{"compound": "zinc-blende GaN", "space_group": "F4̄3m, cubic", "method": "derived from HSE06 and from an estimate of the branch point (r2SCAN+rVV10)", "shifted height of the branch point above the conduction-band bottom [eV]": -0.792}